Computed values

HfO2 in the centrosymmetric, antipolar orthorhombic Pbca structure (clamped to the polar phase's (111) plane at -3% biaxial strain, in its own lowest orientation) was studied in r2SCAN (remark: not checked against measurements), where its energy difference from the polar Pca2_1 film, E − E_film(Pca2_1) equals -26.3 meV per formula unit.